1. triclinic OsRbH₂Br₈ (P-1): r²SCAN+rVV10 hull distance 8 meV/atom, cohesion energy 2.70 eV atom⁻¹, ρ_calc 4.67 g/cm³, E_form (SOC) -0.541 eV atom⁻¹
2. trigonal Zn₂LaBaGe₂ (0001) (P-3m1), ZnGe termination above La: DFT (r2SCAN) workfunction 4.26 eV
3. AgScCr2O8 (I-4m2), (100) surface, ending in O over O and AgScCr2O4: DFT (r2SCAN) change in distance of the outermost O atoms from the slab midplane on relaxation -0.23 Å
4. Ba2ZrRuO6 (Fm-3m), dilute Co solute: DFT (r2SCAN) (remark: it replaces Zr) heat of solution ΔH_sol at the solubility limit -0.30 eV, solute relaxation volume -6.4 Å³ per solute atom, magnetic moment m of the solute 2.6 Bohr magnetons
5. MnAl (Pmma), (001) surface, ending in Al over 2 Mn: DFT (r2SCAN) change in distance of the outermost Al atoms from the slab midplane on relaxation 0.10 Å
6. trigonal YCaLiBr₆ (P-31c), V_{Br}, in the growth limit that most favours this defect: r²SCAN+rVV10 with HSE06 band edges midgap formation energy 0.15 eV
7. orthorhombic AgPS (011) (Pnma), Ag termination above P: DFT (r2SCAN) half the trace of the surface stress tensor (tensile positive) 0.9 N/m
8. monoclinic SrBON (001) (P2₁/c), O termination above O and Sr₂B₂N: DFT (r2SCAN) change in distance of the outermost O atoms from the slab midplane on relaxation -0.26 Å
9. YV0.5P0.5O4 (I41/amd), random alloy: hybrid DFT (HSE06) theoretical energy gap including spin-orbit interaction 4.75 eV, theoretical bandgap bowing coefficient b 6.05 eV
10. Zr0.5Hf0.5VSi (P4/nmm), random alloy: DFT (r2SCAN) mixing energy per atom (ΔE_mix) 1.0 meV/atom, Ω (regular solution model) 0.013 eV per shared site, net spin magnetic moment per atom 0.00 μB per atom, ρ_calc 7.37 g/cm³, deviation from Vegard's law, (V − V_Vegard)/V_Vegard 0.0 %
11. monoclinic HfO₂, S_{O}–Sr_{Hf} center: DFT (r2SCAN) (remark: S_O–Sr_Hf(+4) may not be converged) metastable (+3/+4) transition level above the valence band 1.24 eV
12. monoclinic Ag₃YP₂S₈ (001) (C2/c), S termination above 2 S, P and S, from the bulk band edges: hybrid DFT (HSE06) valence band maximum below the vacuum level 7.19 eV